Computed values

Within DFT-r2SCAN, Co2Pd3Ni4 [No. 12] is found to have a cell parameter a of 10.94 Å, a b-axis lattice constant of 3.631 Å, a unit-cell parameter c of 5.792 Å, a theoretical density of 10.17 g/cm³, a mean NN distance of 2.487 Å and an interaxial angle β in the conventional cell of 107.5 °.
Mn substituting for V (10-fold site) in SrV3O7 [Pmmn] (1 in 12) was studied in DFT-HSE06, where its cell parameter a equals 5.280 Å, its b-axis lattice constant equals 10.38 Å, its unit-cell parameter c equals 5.601 Å, its mean shortest interatomic distance from the doping site equals 1.652 Å and its lattice volume change on a per-atom basis equals -0.249 %.
The Sb_Si defect (6-fold site) in TiTaSi [No. 157] (substitution level 1/9) was studied in DFT-r2SCAN, where its cell parameter a equals 6.831 Å, its unit-cell parameter c equals 3.566 Å, its doped-site bond distance d_avg, averaged over the 6 nearest neighbours equals 2.614 Å and its lattice volume change on a per-atom basis equals 2.389 %.
The H_O defect (site 2 of 2) in YBiV2O8 [No. 119] (doped with 12.5% hydrogen) was studied in DFT-HSE06, where its cell parameter a equals 7.290 Å, its unit-cell parameter c equals 6.354 Å, its mean shortest interatomic distance from the doping site equals 1.734 Å and its lattice volume change on a per-atom basis equals 2.216 %.